Computed values

| Formula | Space group | Theory | Bulk modulus K [GPa] |
|---|---|---|---|
| V2W3 | R-3m | MACE-MPA-0 (machine-learned potential) | 304 |
| Sr5MgSe4S2 | C2/m | PET-MAD-S 1.6 (machine-learned potential) | 50 |
| NbNi2Zn3 | P4/mmm | PBEsol | 167 |
| ordered Ba0.25Sr1.75Au | P3m1 | PBEsol | 16 |